At the r2SCAN+SOC level, a gallium substitutional on aluminum (Ga_Al) (next to 6 Al and 6 V) in TiV₃Al₂C₂ (titanium vanadium aluminum carbide) (P3m1, no. 156) (1 of 8 replaced) shows an average DOS within approximately ±0.4 eV of the Fermi level of 0.489 states/eV per atom.
At the r2SCAN+rVV10 level, PtNiSi (platinum nickel silicide) (P3m1, no. 156) shows an average DOS within approximately ±0.4 eV of the Fermi level of 0.342 states/eV per atom.
According to DFT-PBEsol, VWO₄ (vanadium tungsten oxide) (Pc, no. 7) has an average DOS within approximately ±0.4 eV of the Fermi level of 0.387 states/eV per atom, a spin polarisation near the Fermi level of 5.02 % and a maximum local spin moment of 1.838 μB.
At the DFT-PBEsol level, the Au-Ag compound Au₂Ag (P3̄m1, no. 164) (remark: doubtful) shows an average DOS within approximately ±0.4 eV of the Fermi level of 0.328 states/eV per atom.
At the DFT-r2SCAN level, WTaSeTe₃ (Pm, no. 6) shows an average DOS within approximately ±0.4 eV of the Fermi level of 0.386 states/eV per atom.
According to PBE+D3(BJ), V₂W₂S₇Se (Pm, no. 6) (remark: doubtful) has an average DOS within approximately ±0.4 eV of the Fermi level of 0.467 states/eV per atom.
At the optB86b-vdW level, TiMo₃C₂Si₂ (P3m1, no. 156) shows an average DOS within approximately ±0.4 eV of the Fermi level of 0.546 states/eV per atom.
At the DFT-PBEsol level, a vanadium substitutional on tantalum in TaWSi₄ (tantalum tungsten silicide) (Cmmm, no. 65) (1 of 6 replaced) shows an average DOS within approximately ±0.4 eV of the Fermi level of 0.261 states/eV per atom.
According to DFT-r2SCAN, a tantalum substitutional on tungsten (Ta_W) in Hf₂Nb₃WN₆ (hafnium niobium tungsten nitride) (P3m1, no. 156) (1 of 4 replaced) has an average DOS within approximately ±0.4 eV of the Fermi level of 0.287 states/eV per atom.
At the DFT-PBEsol level, GeSi₇ (R3, no. 146) shows an average DOS within approximately ±0.4 eV of the Fermi level of 0.135 states/eV per atom.
According to PBE+D4, KO₃ (potassium ozonide) (I4/mcm, no. 140) (remark: doubtful) has an average DOS within approximately ±0.4 eV of the Fermi level of 0.660 states/eV per atom.
According to DFT-r2SCAN, the neutral magnesium self-interstitial (Mgᵢ) in Mg-Ru-Sn compound MgRuSn₄ (I4/mcm, no. 140) (24 atoms per supercell) (remark: doubtful) has an average DOS within approximately ±0.4 eV of the Fermi level of 0.340 states/eV per atom.
According to DFT-PBE, a neutral copper monovacancy (V_Cu) in CuO (copper monoxide) (P4₂/mmc, no. 131) (32 atoms per supercell) has an average DOS within approximately ±0.4 eV of the Fermi level of 0.548 states/eV per atom.
According to DFT (LDA), a carbon substitutional on nitrogen (C_N) (next to 3 Al and 1 In) in InAl₂N₂P (P3m1, no. 156) (25% C substitution) has an average DOS within approximately ±0.4 eV of the Fermi level of 0.194 states/eV per atom.
According to DFT (LDA), a neutral Mn vacancy in VMn (Pm-3m) (32-atom cell) (remark: doubtful: the average over energy may be far from the value at the Fermi level itself, and can even change the other way) has an average DOS within approximately ±0.4 eV of the Fermi level of 0.553 states/eV per atom.
According to DFT-PBEsol, W₂GeSi₃ (Cmmm, no. 65) has an average DOS within approximately ±0.4 eV of the Fermi level of 0.163 states/eV per atom.